When a slab model of the tetragonal Hf₀.₅Zr₀.₅O₂ (100) surface (P42/nmc, free-standing, 8 cation layers) (indexed on a 3.6 × 3.6 × 5.2 Å cell, Hf and Zr in alternate planes, 1×2 cell, bare) is calculated with r²SCAN+rVV10 (remark: not checked against measurements; it may have no barrier to the lower form; only metastable), the layer-averaged cation Bader charge (cation layer 7, numbered from the side with the higher vacuum level) is 2.65 e and the layer-averaged cation Bader charge (cation layer 8, numbered from the side with the higher vacuum level) is 2.61 e.